Computed values

diffusion of O along the Σ11 (113)[1-10] symmetric tilt GB in fcc Ir
functional: r²SCAN
remark: this method missed its lab check
activation energy including any defect formation (along [1-10]): 1.94 eV
activation energy including any defect formation (along [33-2]): 2.44 eV
activation energy in the easiest direction minus the bulk's: -0.92 eV
activation energy in the easiest direction minus the bulk's, plus the segregation energy: -1.53 eV

Ru diffusion within the Σ5 symmetric tilt grain boundary with (310) boundary plane and [001] tilt axis in fcc Cu
functional: RPBE
remark: the same calculation in r2SCAN missed its lab check
activation energy including any defect formation (along [001]): 1.04 eV

F diffusion along the (10-11)[1-210] symmetric tilt grain boundary in hcp Ru
functional: r²SCAN
remark: this method missed its lab check
activation energy including any defect formation (along [1-210]): 1.23 eV
activation energy including any defect formation (along [10-1-2]): 2.49 eV
activation energy in the easiest direction minus the bulk's: -0.71 eV
activation energy in the easiest direction minus the bulk's, plus the segregation energy: -1.44 eV

Ca diffusion within the Σ5 symmetric tilt grain boundary with (310) boundary plane and [001] tilt axis in fcc Rh
functional: r²SCAN
remark: this method missed its lab check
activation energy including any defect formation (along [001]): 2.91 eV
activation energy including any defect formation (along [1-30]): 3.19 eV
activation energy in the easiest direction minus the bulk's: -0.25 eV
activation energy in the easiest direction minus the bulk's, plus the segregation energy: -2.01 eV

titanium diffusion along the Σ=13 (510)[001] symmetric tilt boundary of body-centred cubic Mo
functional: r²SCAN
remark: this method missed its lab check
activation energy including any defect formation (along [001]): 2.98 eV
activation energy including any defect formation (along [1-50]): 4.49 eV
activation energy in the easiest direction minus the bulk's: -1.58 eV
activation energy in the easiest direction minus the bulk's, plus the segregation energy: -1.68 eV